Simulation summary

Q: What does optB86b-vdW on r²SCAN geometries give for Cr diffusion via vacancies in zirconium carbide [No. 225] (on Zr's site, paired with a vacancy of Zr, rich limits set by the pure elements or spontaneous vacancies, ignoring other compounds) (remark: the same calculation in r2SCAN missed its lab check; a lower path may be missing; diffusion in real samples may be far faster)?
A: The E_a for diffusion, equilibrium c_v, Zr-rich is 11.30 eV and the E_a for diffusion, equilibrium c_v, C-rich is 10.11 eV.

Q: What does optB86b-vdW on r²SCAN geometries give for Os diffusion via vacancies in titanium trialuminide [No. 139] (starting from Os on Al's site and a vacancy of Al, whose lowest pair has Os moved to Ti's site, rich limits set by the pure elements or spontaneous vacancies, ignoring other compounds) (remark: the same calculation in r2SCAN missed its lab check; diffusion in real samples may be far faster)?
A: The E_a for diffusion, equilibrium c_v, Ti-rich is 2.76 eV and the E_a for diffusion, equilibrium c_v, Al-rich is 3.30 eV.

Q: What does PBEsol on r²SCAN geometries give for La diffusion via vacancies in zirconium nitride [No. 225] (on Zr's site, paired with a vacancy of Zr, rich limits set by the pure elements or spontaneous vacancies, ignoring other compounds) (remark: the same calculation in r2SCAN missed its lab check; diffusion in real samples may be far faster)?
A: The E_a for diffusion, equilibrium c_v, Zr-rich is 7.27 eV and the E_a for diffusion, equilibrium c_v, N-rich is 4.30 eV.

Q: What does RPBE on r²SCAN geometries give for Sc diffusion via vacancies in rhodium silicide [No. 62] (on Rh's site, paired with a vacancy of Rh, axes b < a < c, rich limits set by the pure elements or spontaneous vacancies, ignoring other compounds) (remark: the same calculation in r2SCAN missed its lab check; an upper bound; diffusion in real samples may be far faster)?
A: The E_a for diffusion, equilibrium c_v, Rh-rich is 5.09 eV and the E_a for diffusion, equilibrium c_v, Si-rich is 3.51 eV.

Task: estimate the PBEsol on r²SCAN geometries result for Na diffusion via vacancies in molybdenum mononitride [No. 62] (on Mo's site, paired with a vacancy of Mo, axes b < c < a, rich limits set by the pure elements or spontaneous vacancies, ignoring other compounds) (remark: the same calculation in r2SCAN missed its lab check; the perfect host can distort, which makes this less sure; a structure wasn't relaxed in its final electronic state; diffusion in real samples may be far faster).
Answer: E_a for diffusion, equilibrium c_v, Mo-rich 3.92 eV and E_a for diffusion, equilibrium c_v, N-rich 2.85 eV

Q: What does r²SCAN give for Rh diffusion via vacancies in zirconium diboride [No. 191] (on Zr's site, paired with a vacancy of Zr, rich limits set by the pure elements or spontaneous vacancies, ignoring other compounds) (remark: this method missed its lab check; may not be converged with the cell's size; diffusion in real samples may be far faster)?
A: The E_a for diffusion, equilibrium c_v, Zr-rich is 9.43 eV and the E_a for diffusion, equilibrium c_v, B-rich is 6.23 eV.

Q: What does PBEsol on r²SCAN geometries give for Li diffusion via vacancies in tungsten [No. 223] (on W's site, paired with a vacancy of W) (remark: the same calculation in r2SCAN missed its lab check on differences between solutes)?
A: The E_a for diffusion, equilibrium c_v is 6.04 eV and the extrinsic diffusion activation energy (fixed vacancy concentration) is 2.28 eV.

Task: estimate the PBEsol on r²SCAN geometries result for Pd vacancy hopping in palladium silicide [No. 189] (self-diffusion, rich limits set by the pure elements or spontaneous vacancies, ignoring other compounds) (remark: the same calculation in r2SCAN missed its lab check; diffusion in real samples may be far faster).
Answer: E_a for diffusion, equilibrium c_v, Pd-rich 2.86 eV and E_a for diffusion, equilibrium c_v, Si-rich 1.71 eV

Task: estimate the PBEsol on r²SCAN geometries result for Au migration by the vacancy mechanism in VN [P-6m2] (on V's site, paired with a vacancy of V, rich limits set by the pure elements or spontaneous vacancies, ignoring other compounds) (remark: the same calculation in r2SCAN missed its lab check; a structure wasn't relaxed in its final electronic state; diffusion in real samples may be far faster).
Answer: E_a for diffusion, equilibrium c_v, V-rich 7.27 eV and E_a for diffusion, equilibrium c_v, N-rich 4.52 eV

Task: estimate the PBEsol on r²SCAN geometries result for Ni migration by the vacancy mechanism in RuTi [Pm-3m] (on Ru's site, paired with a vacancy of Ru, rich limits set by the pure elements or spontaneous vacancies, ignoring other compounds) (remark: the same calculation in r2SCAN missed its lab check; an upper bound; diffusion in real samples may be far faster).
Answer: E_a for diffusion, equilibrium c_v, Ru-rich 6.60 eV and E_a for diffusion, equilibrium c_v, Ti-rich 5.09 eV

Task: estimate the r²SCAN result for K diffusion via vacancies in tantalum nitride [No. 187] (on Ta's site, paired with a vacancy of Ta, rich limits set by the pure elements or spontaneous vacancies, ignoring other compounds) (remark: this method missed its lab check; a structure wasn't relaxed in its final electronic state; diffusion in real samples may be far faster).
Answer: E_a for diffusion, equilibrium c_v, Ta-rich 6.57 eV and E_a for diffusion, equilibrium c_v, N-rich 3.91 eV

Task: estimate the PBEsol on r²SCAN geometries result for Cd diffusion via vacancies in molybdenum phosphide [No. 187] (on P's site, paired with a vacancy of P, rich limits set by the pure elements or spontaneous vacancies, ignoring other compounds) (remark: the same calculation in r2SCAN missed its lab check; diffusion in real samples may be far faster).
Answer: E_a for diffusion, equilibrium c_v, Mo-rich 3.45 eV and E_a for diffusion, equilibrium c_v, P-rich 4.97 eV

Task: estimate the r²SCAN result for Be diffusion via vacancies in titanium silicon carbide [No. 194] (on Si's site, paired with a vacancy of Si) (remark: this method missed its lab check; diffusion in real samples may be far faster).
Answer: activation energy of diffusion with equilibrium vacancies, referenced to bulk Si 2.83 eV

Task: estimate the optB86b-vdW on r²SCAN geometries result for Y diffusion via vacancies in tantalum hemicarbide [No. 164] (on Ta's site, paired with a vacancy of Ta, rich limits set by the pure elements or spontaneous vacancies, ignoring other compounds) (remark: the same calculation in r2SCAN missed its lab check; diffusion in real samples may be far faster).
Answer: E_a for diffusion, equilibrium c_v, Ta-rich 8.38 eV and E_a for diffusion, equilibrium c_v, C-rich 7.38 eV

Task: estimate the PBEsol on r²SCAN geometries result for Pd diffusion via vacancies in tungsten carbide [No. 187] (on C's site, paired with a vacancy of C, rich limits set by the pure elements or spontaneous vacancies, ignoring other compounds) (remark: the same calculation in r2SCAN missed its lab check; an upper bound; diffusion in real samples may be far faster).
Answer: E_a for diffusion, equilibrium c_v, W-rich 5.00 eV and E_a for diffusion, equilibrium c_v, C-rich 5.49 eV

Q: What does PBEsol on r²SCAN geometries give for Mn diffusion via vacancies in purple plague [No. 225] (on Al's site, paired with a vacancy of Al, rich limits set by the pure elements or spontaneous vacancies, ignoring other compounds) (remark: the same calculation in r2SCAN missed its lab check; diffusion in real samples may be far faster)?
A: The E_a for diffusion, equilibrium c_v, Au-rich is 2.19 eV and the E_a for diffusion, equilibrium c_v, Al-rich is 2.86 eV.

Task: estimate the PBEsol on r²SCAN geometries result for Ag diffusion via vacancies in gold [No. 225] (on Au's site, paired with a vacancy of Au) (remark: the same calculation in r2SCAN missed its lab check on differences between solutes).
Answer: E_a for diffusion, equilibrium c_v 1.35 eV and extrinsic diffusion activation energy (fixed vacancy concentration) 0.69 eV

Q: What does optB86b-vdW on r²SCAN geometries give for Hf diffusion via vacancies in trinickel silicide [No. 221] (starting from Hf on Ni's site and a vacancy of Ni, whose lowest pair has Hf moved to Si's site, rich limits set by the pure elements or spontaneous vacancies, ignoring other compounds) (remark: the same calculation in r2SCAN missed its lab check; an upper bound; diffusion in real samples may be far faster)?
A: The E_a for diffusion, equilibrium c_v, Ni-rich is 2.17 eV and the E_a for diffusion, equilibrium c_v, Si-rich is 1.57 eV.

Task: estimate the optB86b-vdW on r²SCAN geometries result for Be diffusion via vacancies in nickel disilicide [No. 225] (on Si's site, paired with a vacancy of Si, rich limits set by the pure elements or spontaneous vacancies, ignoring other compounds) (remark: the same calculation in r2SCAN missed its lab check; an upper bound; diffusion in real samples may be far faster).
Answer: E_a for diffusion, equilibrium c_v, Ni-rich 1.57 eV and E_a for diffusion, equilibrium c_v, Si-rich 2.06 eV

Q: What does r²SCAN give for Ni migration by the vacancy mechanism in Ta2AlC [P63/mmc] (on Al's site, paired with a vacancy of Al) (remark: this method missed its lab check; a lower path may be missing; diffusion in real samples may be far faster)?
A: The activation energy of diffusion with equilibrium vacancies, referenced to bulk Al is 3.76 eV.

Q: What does RPBE on r²SCAN geometries give for Ru diffusion via vacancies in AlOs [No. 221] (on Os's site, paired with a vacancy of Os, rich limits set by the pure elements or spontaneous vacancies, ignoring other compounds) (remark: the same calculation in r2SCAN missed its lab check; an upper bound; diffusion in real samples may be far faster)?
A: The E_a for diffusion, equilibrium c_v, Os-rich is 3.94 eV and the E_a for diffusion, equilibrium c_v, Al-rich is 3.22 eV.

Q: What does RPBE on r²SCAN geometries give for Ti diffusion via vacancies in diniobium nitride [No. 162] (on Nb's site, paired with a vacancy of Nb, rich limits set by the pure elements or spontaneous vacancies, ignoring other compounds) (remark: the same calculation in r2SCAN missed its lab check; diffusion in real samples may be far faster)?
A: The E_a for diffusion, equilibrium c_v, Nb-rich is 5.66 eV and the E_a for diffusion, equilibrium c_v, N-rich is 4.44 eV.

Q: What does PBEsol on r²SCAN geometries give for Mo diffusion via vacancies in niobium disilicide [No. 180] (on Nb's site, paired with a vacancy of Nb, rich limits set by the pure elements or spontaneous vacancies, ignoring other compounds) (remark: the same calculation in r2SCAN missed its lab check; an upper bound; diffusion in real samples may be far faster)?
A: The E_a for diffusion, equilibrium c_v, Nb-rich is 8.81 eV and the E_a for diffusion, equilibrium c_v, Si-rich is 6.83 eV.

Q: What does PBEsol on r²SCAN geometries give for Au diffusion via vacancies in ruthenium aluminide [No. 221] (starting from Au on Al's site and a vacancy of Al, whose lowest pair has Au moved to Ru's site, rich limits set by the pure elements or spontaneous vacancies, ignoring other compounds) (remark: the same calculation in r2SCAN missed its lab check; a structure wasn't relaxed in its final electronic state; the lowest pair isn't fully relaxed; a lower, disordered structure isn't counted; an upper bound; the vacancy wasn't relaxed in its final electronic state; diffusion in real samples may be far faster)?
A: The E_a for diffusion, equilibrium c_v, Ru-rich is 5.67 eV and the E_a for diffusion, equilibrium c_v, Al-rich is 6.93 eV.

Task: estimate the r²SCAN result for K diffusion via vacancies in Al3Ru2 [No. 139] (on Al's site, paired with a vacancy of Al, rich limits set by the pure elements or spontaneous vacancies, ignoring other compounds) (remark: this method missed its lab check; an upper bound; diffusion in real samples may be far faster).
Answer: E_a for diffusion, equilibrium c_v, Ru-rich 3.02 eV and E_a for diffusion, equilibrium c_v, Al-rich 4.30 eV

Q: What does optB86b-vdW on r²SCAN geometries give for N-vacancy-assisted migration of N-site Au in N2TaTi [No. 141] (an ordered alloy) (remark: the same calculation in r2SCAN missed its lab check; diffusion in real samples may be far faster)?
A: The Q with thermal equilibrium vacancies (relative to N2) is 4.77 eV.

Task: estimate the optB86b-vdW on r²SCAN geometries result for Os diffusion via vacancies in zirconium [No. 194] (on Zr's site, paired with a vacancy of Zr) (remark: the same calculation in r2SCAN missed its lab check on differences between solutes).
Answer: E_a for diffusion, equilibrium c_v 2.94 eV and extrinsic diffusion activation energy (fixed vacancy concentration) 0.77 eV

Task: estimate the PBEsol on r²SCAN geometries result for Al migration by the vacancy mechanism in RuSi [Pm-3m] (on Ru's site, paired with a vacancy of Ru, rich limits set by the pure elements or spontaneous vacancies, ignoring other compounds) (remark: the same calculation in r2SCAN missed its lab check; may not be converged with the cell's size; an upper bound; diffusion in real samples may be far faster).
Answer: E_a for diffusion, equilibrium c_v, Ru-rich 5.15 eV and E_a for diffusion, equilibrium c_v, Si-rich 4.23 eV

Q: What does PBEsol on r²SCAN geometries give for Rh diffusion via vacancies in rhenium [No. 194] (on Re's site, paired with a vacancy of Re) (remark: the same calculation in r2SCAN missed its lab check on differences between solutes)?
A: The E_a for diffusion, equilibrium c_v is 5.60 eV and the extrinsic diffusion activation energy (fixed vacancy concentration) is 2.11 eV.

Task: estimate the r²SCAN result for Cr diffusion via vacancies in iridium monosilicide [No. 62] (on Ir's site, paired with a vacancy of Ir, axes b < a < c, rich limits set by the pure elements or spontaneous vacancies, ignoring other compounds) (remark: this method missed its lab check; diffusion in real samples may be far faster).
Answer: E_a for diffusion, equilibrium c_v, Ir-rich 4.83 eV and E_a for diffusion, equilibrium c_v, Si-rich 3.37 eV

Q: What does RPBE on r²SCAN geometries give for Ga migration by the vacancy mechanism in V2AlC [P63/mmc] (on Al's site, paired with a vacancy of Al) (remark: the same calculation in r2SCAN missed its lab check; diffusion in real samples may be far faster)?
A: The activation energy of diffusion with equilibrium vacancies, referenced to bulk Al is 3.33 eV.

Task: estimate the optB86b-vdW on r²SCAN geometries result for Al diffusion via vacancies in zirconium disilicide [No. 63] (on Si's site, paired with a vacancy of Si, axes c < a < b, rich limits set by the pure elements or spontaneous vacancies, ignoring other compounds) (remark: the same calculation in r2SCAN missed its lab check; diffusion in real samples may be far faster).
Answer: E_a for diffusion, equilibrium c_v, Zr-rich 1.22 eV and E_a for diffusion, equilibrium c_v, Si-rich 2.22 eV